Computed values

## wurtzite AlN (space group P63mc), Zr on Al's site next to a vacancy of Al, charge +1, spin 3/2, about Cs symmetry, nucleus: N with 3 Al at 1.87 to 1.89 Å, with the most spin, mean of 2 alike
PBEsol on HSE06 geometries results
remark: the ground state is unsure
a_iso(¹⁴N): 7.03 MHz
dipolar hyperfine coupling T of ¹⁴N (A∥ = A_iso + 2T): 10.8 MHz
C_Q(¹⁴N): 4.74 MHz
Voronoi spin population of the atom: 0.730 electrons

## bare amorphous Al2O3, one impact of a neutral 25 eV H atom, incident along the normal, aimed at a point 0.1 Å from the highest Al atom, on a line that passes 0.10 Å from Al 0.5 Å below the top and 1.69 Å from O at the top, slab at 0 K, at the moment of the greatest force on the projectile
RPBE on r²SCAN geometries results
remark: not checked against measurements; one trajectory, not a mean; a learned potential made the glass
potential energy U, with U = 0 for the slab at rest and the projectile infinitely far away: 24.00 eV

## interstitial O near the monoclinic HfO2(001)/amorphous SiO2 interface, 5.2 Å deep in a-SiO2 from interface 2, 1 O + 2 Si bonded in charge state +1, 2 Si bonded in charge state -2
HISS results
remark: one site in one model; the defect moves or rebonds away from this site; not converged with the cell's size; the same calculation in HSE06 missed its lab check
(0/-2) charge transition level above the VBM of monoclinic HfO2: 3.06 eV

## gaseous MgCl, name: magnesium monochloride
binary-encounter-Bethe (BEB) theory on G0W0 levels//ωB97X-D3(BJ) results
remark: not checked against measurements
peak position of the electron-impact ionization cross section: 52 eV